DFT results

Task: estimate the r2SCAN meta-GGA result for rhombohedral Au4Sr3 [R-3, No. 148].
Answer: bare conduction-electron plasma energy E_p 3.26 eV, minimum unscreened plasma energy over polarizations 3.07 eV, plasmonic quality factor −ε_1/ε_2 at 633 nm 0.03, α_s (opaque sample) 47 %, T_lum (film thickness 10 nm) 38 % and hyperbolic window width 0.00 eV

Q: What does r2SCAN meta-GGA give for rhombohedral C3NSe4Y8 [R-3m, No. 166]?
A: The B_0 is 107 GPa.

Q: What does HSE06 hybrid DFT give for PO2F [P212121]?
A: The calculated band gap E_g is 7.7 eV.

Task: estimate the r2SCAN+U result for monoclinic CuNiO7P2 [C2, No. 5].
Answer: conduction-band effective mass 15.00 m_0

Q: What does r2SCAN+rVV10 give for rhombohedral K4MnSc3Te8 [R-3m, No. 166]?
A: The size of the spin moment per manganese atom with spin-orbit interaction included is 4.26 μ_B and the net spin magnetisation including spin-orbit coupling is 4.11 μB per formula unit.

Q: What does r2SCAN meta-GGA give for orthorhombic AlB4Ti3 [Pmmm, No. 47]?
A: The wavelength at the reflectance minimum is 450 nm and the reflectance at the dip minimum is 46 %.

Task: estimate the r2SCAN meta-GGA result for hexagonal AgCaP [P-62m, No. 189].
Answer: intensity reflection coefficient at 450 nm 47 %, intensity reflection coefficient at 550 nm 38 %, intensity reflection coefficient at 633 nm 36 % and intensity reflection coefficient at 650 nm 37 %

Q: What does r2SCAN meta-GGA give for Ca4Rh7P6 [Im-3m]?
A: The minimum Rh–P interatomic distance is 2.46 Å and the minimum Ca–Rh interatomic distance is 2.88 Å.